Formula  System  Theory  Remark  Reaction energy ΔE for taking up the ligand [eV]
fluorinated α-Al2O3(0001), θ(F) = 15.3 nm⁻²  reaction Al(CH3CN)* + CH3CN(g) → Al(CH3CN)2* at a top Al atom (originally bonded to 3 O and 3 F), surface unit cell of 1.37 nm²  r2SCAN+rVV10  not checked against measurements; a state may be metastable  -1.31
α-AlF3 (01-12) surface with one additional AlF3 unit on it  reaction Al* + NH3(g) → Al(NH3)* at the added Al atom (originally bonded to 5 F), surface unit cell of 1.92 nm²  r2SCAN+rVV10  not checked against measurements; a state may be metastable  -1.13
β-ZrF4(100)  reaction Zr(NH3)* + NH3(g) → Zr(NH3)2* at a top Zr atom (originally bonded to 6 F), 1.54 nm² cell  rev-vdW-DF2//r2SCAN+rVV10  not checked against measurements  -1.01
adsorbate-free amorphous HfO2  reaction Hf* + CH3OH(g) → Hf(OCH3)* + H* (on O) at a top Hf atom (originally bonded to 5 O), surface unit cell of 1.19 nm²  RPBE//r2SCAN+rVV10  not checked against measurements; one patch of a glass that a learned potential made  -1.45
fluorinated β-Ga2O3(010) with 11.6 F/nm²  reaction Ga(CH3CN)* + CH3CN(g) → Ga(CH3CN)2* at a top Ga atom (originally bonded to 3 F and 2 O), surface unit cell of 1.37 nm²  rev-vdW-DF2//r2SCAN+rVV10  not checked against measurements; a state may be metastable; the surface is metastable, as it has a lower form  -0.18